First-principles data

OFR2 run on Hf₃Zr₅C₂N₂ (C2) (remark: doubtful: it includes the strain energy of another functional's geometry) finished: energy of mixing from Zr4CN and Hf4CN in the I-4m2 structure = -1.727 meV/atom